Compound; Symmetry; Case; Theory; Result; experiment
Ta2Pt; P4/nmm; -; r2SCAN; magnetic moment 0.0 Bohr magnetons per atom; -
AlSb; F-43m; (110) surface; band alignment in G0W0 (on r²SCAN's bands); "G₀W₀ ionisation potential (IP) 5.70 eV; G0W0 electron affinity of the most stable surface 3.72 eV"; ionisation energy = 5.15 eV (single crystal, (110) face, photoelectric threshold), electron affinity = 3.65 eV (single crystal, (110) face, photoelectric threshold minus gap)